Calculated properties

formula	case	method	remark	result
a-InGaZnO4 cooled at a rate of 3 × 10¹² K/s	O atom (bonded to 1 In, 1 Ga and 1 Zn; 2.71 Å from the defect) at an O vacancy holding one H (charge +1; as H on metal; the missing O was bonded to 2 In, 1 Ga and 1 Zn; nearest metals Ga at 1.6 Å, Zn at 2.0 Å, In at 2.2 Å, In at 2.6 Å and Zn at 3.3 Å)	HSE06 on r2SCAN geometries	such values missed their lab check; a learned potential made the glass	¹⁷O quadrupolar coupling constant C_Q 5.29 MHz
clean ruthenium (0001) surface	reaction Hf(OtBu)4 → Hf(OtBu)3* + OtBu* (Hf(OtBu)4 = tetrakis(tert-butoxo)hafnium) at a full inhibitor layer of aniline (bound by aniline → C6H6N* + ½ H2; 1.9 per nm²), A = 1.57 nm², P = 10 Pa	transition-state theory on r2SCAN+rVV10	not checked against measurements; the product can fall back, so it assumes a further step that takes 1 s; with estimated vibrations	log10(net TOF / s⁻¹) at 150 °C, without competing reactions -5.4; log10(net TOF / s⁻¹) at 250 °C, without competing reactions -7.7; log10(net TOF / s⁻¹) at 350 °C, without competing reactions -9.3
(2×1) Si(100) with one chlorine atom chemisorbed on each atom of the surface dimers	etch step (*Si)2(*SiCl)Si• + CH2F2(g) → (*Si)2(*SiCl)SiF + CH2F(g) (the dangling bond taking F from CH2F2), 1.18 nm² slab model	r2SCAN+rVV10	-	Si-F distance at the transition state (a bond that the reaction forms) 1.91 Å; fluorine–carbon separation in the transition state for the bond that breaks 1.68 angstrom; ν_imag(TS) (lower bound) 648 cm^-1
low-cristobalite SiO2 (101) facet terminated by single silanols at 4.9/nm²	N atom (in C10H23MoN3; bonded to 2 C and Mo) of the adsorbed product of the step O-Mo(NtBu)2(NMe2)* + O → O-Mo(NtBu)2(NMeCH2)* + OH (earlier: Mo(NtBu)2(NMe2)2 binds at O-H and loses NMe2 as HNMe2), θ = 0.61 nm⁻²	r2SCAN+rVV10	the product may have lower forms	smallest bonded N–C distance 1.29 angstrom; maximum N–C bond length 1.47 angstrom; N–Mo bond length 2.11 angstrom; height above the topmost non-hydrogen atom of the adsorbate-free surface 1.8 angstrom
unsupported 6-cation-layer HfO2 (001) slab cleaved from the monoclinic P21/c phase	each surface carrying 2 added NH3 per 26 Å²	one-shot HSE06 on r2SCAN+rVV10 orbitals and geometries	not checked against measurements; sensitive to the arrangement of H; the k-mesh can miss a band edge	ionization energy averaged over both surfaces 5.05 eV